Computed values

Crystal & Symmetry & Case & Functional & Remark & Result \\
\hline
ilmenite-type CoO3Sn & - & in the MnSnO3 lattice & DFT-r2SCAN & - & net moment 0.00 μB per atom \\
W4Se7Te & Cm & - & PBE+D3(BJ) & doubtful & mean electron mass 0.45 electron masses \\
SSe2Y2 & P-6m2 & biaxially strained by +1% in the (0001) plane & DFT-PBEsol & - & energy relative to the unstrained cell 2.823 meV/atom; mean in-plane stress, positive in tension 1.601 GPa \\
Cu3Au-type Ir3Nb & - & - & DFT-r2SCAN & - & bulk modulus 339 GPa \\
alpha-quartz BeF2 & P3121 & biaxially strained by -0.75% in the (0001) plane & MACE-MPA-0+D3(BJ) (machine-learned potential) & - & energy relative to the unstrained cell 0.250 meV/atom; mean in-plane stress, positive in tension -0.464 GPa \\
CuPt-ordered InGaAs2 & R3m & +1.2% biaxial strain in the (0001) plane & DFT-PBE & without LO-TO splitting & top optical phonon 238 cm⁻¹ \\
Ba6SnSiO10 & I-42m & - & DFT-PBE & - & theoretical band gap 1.89 eV \\
Ta2WPtSi4 & Pm & - & LDA (VWN) & - & theoretical band gap 0.00 eV \\